Calculations on (100) cleavage with V replacing Ti atoms at the fracture plane in titanium nitride (TiN) in Fm3̄m (2.79 V per nm² or 1 per 4 primitive cells of the plane, neutral cell, cut between atomic planes 2.12 Å apart, with Ti and N outermost on both sides) with r2SCAN meta-GGA (remark: not checked against measurements) yield a change in the rigid work of separation per V atom (from the pure crystal's) of 0.06 eV, a peak traction (in rigid separation) of 32.4 GPa and a relative change in the peak traction (from the pure crystal's) of 1.1 %.